According to HSE06-D3(BJ)//r2SCAN+rVV10, the reaction O-H* + HfCl4 → O-HfCl3* + HCl at a full inhibitor layer of benzotriazole (bound by benzotriazole + OH* → C6H4N3* + H2O; 4.2 per nm²), less one molecule per cell, on amorphous HfO2 with 6.7 OH per nm² (1.19 nm² cell) (remark: not checked against measurements; one patch of a glass that a learned potential made) has a ΔE_rxn (separated reactants → separated products) of -0.76 eV.